Simulation summary

C10H18Br2N4S2Sn [P-1, no. 2], +1.2% uniaxial strain along [010] | r2SCAN+rVV10 (remark: doubtful: the cells may differ in a second way, such as a distortion that only some of them made, so their differences needn't come from the stated change) | hole effective mass (harmonic mean over directions): 3.776 m_e
RbCdCl2Br [P4/mmm], +1% uniaxial strain along [001] | PBEsol (remark: doubtful) | hole effective mass (harmonic mean over directions): 0.510 m_e
pyrochlore bismuth stannate [Fd-3m, no. 227], -1% biaxial strain in the (110) plane | PBEsol (remark: doubtful) | hole effective mass (harmonic mean over directions): 2.900 m_e
Ba2Ag2ZnO2Se2 [I4/mmm, no. 139] | TASK | hole effective mass (harmonic mean over directions): 0.583 m_e
Ba2Mg2As2O [I4/mmm] | MS-PBEl | hole effective mass (harmonic mean over directions): 0.502 m_e
β-lutetium pyrosilicate, at 3 GPa | LDA | hole effective mass (harmonic mean over directions): 2.546 m_e
ZnAl4As4S [R3m, no. 160] | rSCAN | hole effective mass (harmonic mean over directions): 0.333 m_e
ZnSnCl6 [P3, no. 143] | r²SCAN | hole effective mass (harmonic mean over directions): 1.939 m_e | relative energy vs. R-3 ordering: 12.39 meV/atom
Ca5MgTe5S [Cm, no. 8], +0.75% biaxial strain in the (100) plane | PBEsol | hole effective mass (harmonic mean over directions): 0.366 m_e | strain energy per atom: 0.677 meV/atom | mean in-plane stress σ∥ (positive = tensile): 0.560 GPa
C11H24Cl6Tl2Te2 [P-1, no. 2] | r2SCAN+D3(BJ)-ATM | hole effective mass (harmonic mean over directions): 4.230 m_e
KMnCl3 [Pm-3m], -3% biaxial strain in the (111) plane, other dimensions held | r²SCAN (remark: doubtful) | hole effective mass (harmonic mean over directions): 1.125 m_e
CsBrF2 [R-3m, no. 166] | vdW-DF-cx (remark: doubtful) | hole effective mass (harmonic mean over directions): 3.550 m_e